Calculated properties

With r²SCAN+rVV10, we obtain for non-polar orthorhombic (Pbcn) HfO2 (clamped to the polar phase's (111) plane at +3% biaxial strain, in its own lowest orientation) (remark: not checked against measurements) a shortest lattice parameter of the pseudocubic cell of 5.002 Å, a second-longest pseudocubic lattice parameter of 5.204 Å and a length of the longest pseudocubic cell edge of 5.571 Å.
Calculations on substitutional N on the O site in amorphous Ga-Zn-O (Ga:Zn = 1:5) (mean over 5 sites with 4 Zn around the replaced O) with HSE06 (remark: a learned potential made the glass; not checked against measurements, and a related check on crystals missed) yield a (+/−) charge transition level above the VBM of 1.39 eV.
With ωB97M-V with measured sublimation enthalpies and rev-vdW-DF2's formation energy of the solid, we obtain for the reaction 5 Al(N(CH3)2)3(g) + Ti(N(CH3)2)2Cl2(g) → Al3Ti(s) + 2 AlCl(g) + 17 CH3NCH2(g) + 17/2 H2(g) (remark: this method missed its lab check) a 298 K reaction enthalpy of 25.33 eV.
With HSE06 on r²SCAN+rVV10 geometries, we obtain for Sb-substituted Pbca ZrO2 (antipolar orthorhombic), Sb/(all cations) = 6.25%, compensating O vacancy site fraction = 1.56% (stress-free, one quasi-random Zr30Sb2O63 cell) (remark: not checked against measurements) a ΔE_HOMO relative to the polar Pca2_1 phase, aligned at the anions of 0.05 eV and a lowest unoccupied level relative to that of the polar Pca21 phase, aligned at the anions of -0.13 eV.
Calculations on Mg-substituted Pbca HfO2 (antipolar orthorhombic), Mg/(all cations) = 3.12%, compensating O vacancy site fraction = 1.56% (clamped to the polar phase's (001) plane at 0% biaxial strain, in its own lowest orientation, one quasi-random Hf31MgO63 cell) with PBEsol (remark: not checked against measurements) yield a shortest lattice parameter of the pseudocubic cell of 5.015 Å, a second-longest pseudocubic lattice parameter of 5.045 Å and a length of the longest pseudocubic cell edge of 5.221 Å.
Calculations on the reaction Si-N + H2 → Si-H + H-N of one molecule with one Si-N bond in hydrogenated amorphous silicon carbonitride (SiCN:H) with 39% H (modelled as Si36N22C28H54) (at one 1.75 Å bond picked for a low transition state, with the attacked Si bonded to 2 N and 2 C, and the leaving N to 1 H and 2 Si at angles of 108° and 115° to the bond) with PBE0-D3(BJ) on r²SCAN+rVV10 geometries (remark: the glass is a bond-switching model; the highest of 2 saddles; the attacked bond doesn't fully break) yield a computed Eg (Γ point, TS) of 4.83 eV.
With r²SCAN+rVV10, we obtain for Si-substituted HfO2 with the tetragonal P42/nmc structure and an Si cation fraction of 6.25% (clamped to the polar phase's (111) plane at -1% biaxial strain, in its own lowest orientation, one quasi-random Hf30Si2O64 cell) (remark: not checked against measurements; the tetragonal cell is distorted, and is tetragonal only on average) a shortest lattice parameter of the pseudocubic cell of 5.037 Å, a second-longest pseudocubic lattice parameter of 5.071 Å and a length of the longest pseudocubic cell edge of 5.201 Å.
With HSE06-D3(BJ)//r²SCAN+rVV10, we obtain for the reaction Ca(Me2amd)* + H(Me2amd)(g) → Ca(Me2amd)2* + H* (on O) (Me2amd = N,N'-dimethylacetamidinate) at a top Ca atom (originally bonded to 5 O) on clean (100) surface of CaO (1.37 nm² cell) (remark: not checked against measurements; a state may be metastable) a reaction energy of the ligand's uptake of -1.31 eV.
With B2GP-PLYP-D3(BJ)//ωB97X-D3(BJ), we obtain for the gas-phase dissociative ionization e⁻ + Sn(nBu)Cl2 → SnCl2⁺ + nBu + 2 e⁻ (remark: not checked against measurements) a thermochemical threshold at 0 K of 10.83 eV.
With RPBE-D3(0) on r²SCAN+rVV10 geometries, we obtain for one He atom on free-standing graphene with a six-atom hole (one ring) whose 6 rim atoms each carry one H (remark: r2SCAN+rVV10 missed its lab check on the few such cases measured; partly strain, at r2SCAN+rVV10's lattice constant) an energy of the penetration transition state with respect to the free gas of 0.38 eV and a translocation barrier measured from the physisorption minimum of 0.42 eV.
Calculations on Cl on O's site next to Li on Ga's site in beta-Ga2O3 (C2/m) (in its lowest form at each charge) with HSE06 (remark: not checked against measurements) yield a ΔEf (q = -1, EF = E_VBM) at a hydrostatic volume change ΔV/V0 = -1.5% of 132 meV, a ΔEf (q = -1, EF = E_VBM) at a hydrostatic volume change ΔV/V0 = +1.5% of -135 meV, a ΔE_form (-2% biaxial strain, (001) plane, q = -1, EF at VBM) of 201 meV, a ΔE_form (+2% biaxial strain, (001) plane, q = -1, EF at VBM) of -325 meV, a formation energy change ΔE_form at the VBM for defect charge -1 (uniaxial stress ∥ [100], -1% strain) of 8 meV and a formation energy change ΔE_form at the VBM for defect charge -1 (uniaxial stress ∥ [100], +1% strain) of -12 meV.
With DD-RSH-CAM, we obtain for gallium substituting for beryllium in wurtzite BeO (No. 186) (remark: a further charge may be stable; this method missed its lab check) an upper limit of the stable charge-state range of 1 e and a lowest charge state that is stable of -5 e.
Calculations on detachment of acac from SiH in SiHOC(CH3)(CHC(CH3)(O))* on Co(0001), with both fragments remaining adsorbed (acac: acetylacetonate) with harmonic transition-state theory on r²SCAN+rVV10//rev-vdW-DF2 (remark: the same calculation in rev-vdW-DF2 missed its lab check on barriers) yield a log₁₀ of the forward rate constant kf (s⁻¹) at 200 °C of 2.8, a log₁₀ of the forward rate constant kf (s⁻¹) at 300 °C of 4.5, a log₁₀ of the forward rate constant kf (s⁻¹) at 400 °C of 5.7 and a lg(k_rev/s⁻¹) at 300 °C, site-normalised, unit coverages of 6.9.
With r²SCAN, we obtain for an In atom (bonded to 5 O; 3.82 Å from the defect) at an O vacancy holding one H (charge +1; as H on metal; the missing O was bonded to 1 In, 1 Ga and 1 Zn; nearest metals Ga at 1.6 Å, In at 2.1 Å, Zn at 2.4 Å, Zn at 3.2 Å and Zn at 3.3 Å) in amorphous In-Ga-Zn oxide (In:Ga:Zn = 1:1:2) (remark: not checked against measurements; a learned potential made the glass; without the cell's charged background, about 0.2 eV higher per unit of positive charge; with the core hole its sign may differ) an initial-state In 1s core-level binding energy shift relative to the In average in the defect-free film of 0.22 eV and an initial-state chemical shift of the In 1s XPS binding energy from the same atom's defect-free value of 0.12 eV.
With r²SCAN on r²SCAN+rVV10 geometries, we obtain for an N atom (in C12H33N4Ti; bonded to 2 C and Ti; N-C 1.45 to 1.46 Å, N-Ti 1.90 Å; one of 2 alike) of reacted Ti(NEtMe)4 (turned into C12H33N4Ti (with H from the slab, on O)) on α-cristobalite SiO2(101) surface with 4.9 single silanol groups per nm² (coverage 0.61 per nm²) (remark: other products may be lower) a Bader charge on N in the ground state of -1.21 e, a N Bader charge (core-hole state, incl. hole charge) of -1.18 e, a core-hole-induced increase in the adsorbate's Bader electron count (overestimates CT) of 0.10 and an initial-state N 1s CLS range over like atoms (max − min) of 0.10 eV.
With ωB97M(2)//PBE0-D3(BJ), we obtain for the gas-phase reaction IrI3 + SiH4 → IrHI2 + SiH3I (remark: not checked against measurements; a ground state's spin is unsure) an enthalpy of reaction at 298 K of -27.6 kJ mol⁻¹.